At the HSE06 level, Ti6Ga2C [P4/mmm] (+2% uniaxial strain along [001]) shows a computed band gap E_g of 0.0 eV.
At the r2SCAN level, monoclinic La2HfO5 [C2/c, no. 15] (remark: without LO-TO splitting) shows a highest Γ-point phonon frequency of 728 cm^-1.
At the PBEsol level, orthorhombic ordered Sn0.5Ge0.25Si0.25 [Pmm2, no. 25] ((001) in-plane biaxial strain of +1.5%) shows an atomic volume of 28 Å³ per atom.
According to r2SCAN, trigonal HgCuSe2 [P3m1, no. 156] has a formation energy from the elements of -0.2 eV per atom.
According to HSEsol, orthorhombic WP (+2% axial strain in the [100] direction) has a near-Fermi-level density of states (DOS, window half-width ≈ 0.2 eV) of 0.292 states/eV per atom.
According to rVV10, InGa3Te2S2 [P3m1] (at 3 GPa) has a lowest zone-center optical phonon frequency (negative if imaginary) of 27.72 cm^-1.
According to AM05, rhombohedral Sc4Y3N7 [R3m, no. 160] has a computed band gap E_g of 0.0 eV.
At the HISS level, trigonal TaV2SiC4 [P3m1, no. 156] ((10-10) in-plane biaxial strain of -2%) shows a computed band gap E_g of 0.0 eV.
At the r2SCAN level, trigonal GaAl2As3 [P31m, no. 157] shows a direction-averaged hole mass m_h (harmonic mean) of 0.263 m_e.
According to PET-OMAD-S (machine-learned potential), tetragonal ordered GeSe0.25Te0.75 [P4/mmm, no. 123] has a compression modulus of 58 GPa.
According to PBEsol, tetragonal LaRhSi [P4/nmm, no. 129] has a density of 7.331 g cm⁻³, a mean NN distance of 2.644 Å, an a-axis lattice constant of 4.073 Å, a length of lattice vector c of 7.369 Å and a ⟨d⟩ from the La site to its 14 NNs of 3.407 Å.
At the r2SCAN level, HfZrSi2As2 [P4mm] (on the lattice of HfZrGe2As2) shows a mean NN distance of 2.713 Å and a ⟨d⟩ from the Si site to its 8 NNs of 2.732 Å.
At the LDA level, hexagonal PbGe [P6_3mc, no. 186] shows a near-Fermi-level density of states (DOS, window half-width ≈ 0.2 eV) of 0.084 states/eV per atom.
At the PBEsol level, hexagonal Ti2RhCuAl2 [P-6m2, no. 187] shows an elastic stiffness constant C33 of 197.6 GPa, an elastic stiffness constant C44 of 27.09 GPa, a Drude ħω_p (rms average over x, y and z) of 3.901 eV, a Drude ħω_p (ab-plane component) of 2.672 eV, a c-axis Drude plasma frequency of 5.601 eV and a direction-averaged ρλ of 10.76 10⁻¹⁶ Ω m².
At the LDA level, rhombohedral CaHgBr2 [R-3m, no. 166] shows an atomic volume of 31 Å³ per atom.
At the r2SCAN+rVV10 level, trigonal MnTe2 [P-3m1, no. 164] shows a density of 6.527 g cm⁻³, a mean NN distance of 2.715 Å, an a-axis lattice constant of 3.916 Å, a length of lattice vector c of 5.941 Å and a ⟨d⟩ from the Te site to its 3 NNs of 2.715 Å. In the lab, MnTe2 (Pa-3) shows a density of 6.15 g/cm³ (from lattice constant).